DFT results

Q: What does RPBE on rescaled rev-vdW-DF2 geometries give for substitutional Cl at the W site 3.1 Å below the Si-terminated (112) surface of tetragonal WSi2 (Cl relaxes off the site) (remark: the same calculation in rev-vdW-DF2 missed its lab check on pure metals)?
A: The substitution energy (Cl taken from gaseous HCl minus ½ H2, W returned to solid W) is 5.57 eV and the segregation energy (from the like site 5.1 Å deep, negative if this site is favored) is -1.02 eV.

Task: estimate the r2SCAN on HSE06 geometries result for the complex formed by an interstitial F atom and an interstitial F atom in wurtzite GaN in P6_3mc (charge -1, spin 1/2, about Cs symmetry, nucleus: Ga with 4 N at 1.90 to 1.97 Å, 1.9 Å from the atom with the most spin, mean of 2 alike) (remark: the sign means little, as η is near 1).
Answer: quadrupole coupling eQVzz/h of ⁶⁹Ga 20.6 MHz